Simulation summary

crystal; symmetry; functional; result
beta-gold monoselenide; -; r2SCAN; "vF (rms) 4.15 10⁵ m/s; maximum-to-median ratio of the three plasma frequency components, calculated with r2SCAN 1.1"
Zr₄P₃Te₂; R-3m, rhombohedral; r²SCAN+rVV10; "vF (rms) 4.68 10⁵ m/s; min. plasma freq. over all directions 2.72 eV; ρ0λ 22.2 10⁻¹⁶ Ω m²; best-axis ρλ product 20.1 10⁻¹⁶ Ω m²; resistivity scaling figure of merit ρ0 × λ (worst axis) 28.1 10⁻¹⁶ Ω m²; max. eigenvalue of the ωp tensor 3.55 eV"
LaZn₂; Imma, orthorhombic; r2SCAN; "vF (rms) 3.47 10⁵ m/s; intermediate plasma frequency ωp normalized to the smallest ωp 1.0"
ThCo₂Ir₃; P6/mmm, hexagonal; r2SCAN; "vF (rms) 2.54 10⁵ m/s; difference in squared plasma frequency (majority spin minus minority spin) 0.0 eV²"
KBaPt2P2; P-3m1; r2SCAN; "vF (rms) 6.60 10⁵ m/s; intermediate plasma frequency ωp normalized to the smallest ωp 12.1"
Nb₅Pd₄P₄; I4/m, tetragonal; r2SCAN; vF (rms) 3.07 10⁵ m/s
silver(I,III) oxide (AgO); I4₁/acd, tetragonal; r2SCAN; vF (rms) 3.11 10⁵ m/s
Zr₃Pb; Pm-3m, cubic; r2SCAN; vF (rms) 3.70 10⁵ m/s
HfSb; Cmcm, orthorhombic; r2SCAN; vF (rms) 2.86 10⁵ m/s
Ni2CuAl; Fm-3m; r2SCAN; vF (rms) 5.68 10⁵ m/s
LiAu₂Al; Fm-3m, cubic; r2SCAN; vF (rms) 13.77 10⁵ m/s
CrB-type ZrAl; Cmcm; r2SCAN; vF (rms) 5.12 10⁵ m/s
CaCu5-type ThFe₅; -; r2SCAN; "vF (rms) 3.74 10⁵ m/s; difference in squared plasma frequency (majority spin minus minority spin) 1.7 eV²"
La2ZnGe6; Amm2; r2SCAN; "vF (rms) 6.19 10⁵ m/s; intermediate plasma frequency ωp normalized to the smallest ωp 2.0"
La2C2I; C2/c; r2SCAN; "vF (rms) 4.11 10⁵ m/s; intermediate plasma frequency ωp normalized to the smallest ωp 3.7"
TaSeS; P3m1, trigonal; r2SCAN; "vF (rms) 5.58 10⁵ m/s; average in-plane plasma frequency (r2SCAN) 5.40 eV"
Cs₂Rh₂AuBi₂; I4/mmm, tetragonal; r2SCAN; "vF (rms) 5.51 10⁵ m/s; intermediate plasma frequency ωp normalized to the smallest ωp 2.0"
HfNbB₄; Immm, orthorhombic; r2SCAN; vF (rms) 8.21 10⁵ m/s
Li₅Pb₂; R-3m, rhombohedral; r2SCAN; "vF (rms) 8.84 10⁵ m/s; intermediate plasma frequency ωp normalized to the smallest ωp 1.0"
Mn₃GaC; Pm-3m, cubic; r2SCAN; "vF (rms) 2.39 10⁵ m/s; difference in squared plasma frequency (majority spin minus minority spin) 0.0 eV²"
CaMn₂Pt₃; P6/mmm, hexagonal; r2SCAN; "vF (rms) 4.63 10⁵ m/s; difference in squared plasma frequency (majority spin minus minority spin) 0.0 eV²"
BaY₃Zn₄Se₂; R-3m, rhombohedral; r2SCAN; "vF (rms) 4.10 10⁵ m/s; intermediate plasma frequency ωp normalized to the smallest ωp 1.9"
ZrTiNi2P2; P21/m; r2SCAN; vF (rms) 2.23 10⁵ m/s
FeCu3; P4/mmm; r2SCAN; "vF (rms) 3.51 10⁵ m/s; difference in squared plasma frequency (majority spin minus minority spin) 0.0 eV²"